- Y4CSn2 (I4/mmm), (100) surface, 7.1 Å film: GGA-PBEsol γ_surf 1.2 J/m²
- MgZnS2 (Pnma), (010) surface, 9.1 Å film: SevenNet-0 (machine-learned potential) γ_surf 0.6 J/m²
- SrLaIn (P6₃/mmc), (101̄0) slab, 9.7 Å thick layer: r²SCAN+SOC γ_surf 1.0 J/m²
- Rh₂WO₆ (P4₂/mnm), (001) slab, 4.5 Å thick layer: BLYP (remark: doubtful: it includes the strain energy of another functional's geometry) γ_surf 1.7 J/m²
- Cd5S2Se2Te (Cm), (010) surface, 8.6 Å film: GGA-PBEsol γ_surf 0.3 J/m²
- ordered Ge₂.₅Si₁.₅C (Imm2), (100) slab, 7.2 Å thick layer: LDA γ_surf 1.2 J/m²
- Cu3Au-type TiIr₃, (311) slab, 3.5 Å thick layer: r²SCAN γ_surf 3.2 J/m²
- LiSrBi (P4/nmm), (100) slab, 12.0 Å thick layer: PET-OMAD-S (machine-learned potential) γ_surf 0.7 J/m²
- Ga₃AlN₂As₂ (Cm), (010) slab, 7.1 Å thick layer: r²SCAN+SOC (remark: doubtful: it includes the strain energy of another functional's geometry) γ_surf 0.1 J/m²
- CaIrCoSi₂ (I4̄m2), (100) slab, 4.0 Å thick layer: HSEsol (remark: doubtful: it includes the strain energy of another functional's geometry) γ_surf 1.8 J/m²
- TaNbN (P21/m), (010) surface, 4.6 Å film: GGA-PBEsol γ_surf 2.9 J/m²
- Ga₈Sn (I4/mmm), (110) slab, 12.3 Å thick layer: GGA-PBEsol γ_surf 0.7 J/m²
- ScHfTaO₆ (P4₂nm), (100) slab, 7.2 Å thick layer: MACE-MPA-0 (machine-learned potential) γ_surf 1.1 J/m²
- Co₄Pt₄Ni (I4/mmm), (100) slab, 7.9 Å thick layer: vdW-DF-C09 (remark: doubtful: it includes the strain energy of another functional's geometry) γ_surf 2.9 J/m²
- YSc₂N₃ (P4/nmm), (100) slab, 9.8 Å thick layer: MS-PBEl (remark: doubtful: it includes the strain energy of another functional's geometry) γ_surf 2.3 J/m²
- VHf₂TaC₄ (R3̄m), (112̄0) slab, 7.9 Å thick layer: r²SCAN γ_surf 3.4 J/m²
- Ni₂AuSn₄ (R3̄m), (101̄1) slab, 7.2 Å thick layer: r²SCAN γ_surf 0.8 J/m²
- In2PAs (Pmn21), (100) surface, 10.6 Å film: LDA (remark: doubtful: it includes the strain energy of another functional's geometry) γ_surf 0.7 J/m²
- SrPd₂Si₂ (I4/mmm), (100) slab, 10.7 Å thick layer: r²SCAN+SOC (remark: doubtful: it includes the strain energy of another functional's geometry) γ_surf 1.1 J/m²
- CdHgZnS₃ (P2₁), (100) slab, 18.1 Å thick layer: LDA (remark: doubtful: it includes the strain energy of another functional's geometry) γ_surf 0.4 J/m²
- WPtCu (P4/nmm), (100) slab, 4.1 Å thick layer: HSE (remark: doubtful: it includes the strain energy of another functional's geometry) γ_surf 2.5 J/m²
- KLiZnTe₂ (I4̄m2), (100) slab, 8.7 Å thick layer: PET-OMat-S (machine-learned potential) γ_surf 0.2 J/m²
- YRhNiB₂C (I4̄m2), (100) slab, 3.6 Å thick layer: HSE (remark: doubtful: it includes the strain energy of another functional's geometry) γ_surf 2.2 J/m²
- NbV2Mo (P4/mmm), (110) surface, 8.7 Å film: HSE12 (remark: doubtful: it includes the strain energy of another functional's geometry) γ_surf 2.6 J/m²